[r2SCANh] SrV₄O₉ (space group No. 85): formation energy = -2.87 eV/atom
[r2SCAN+rVV10] Ag₂CuSbSe₄ (space group No. 82): formation energy = -0.15 eV/atom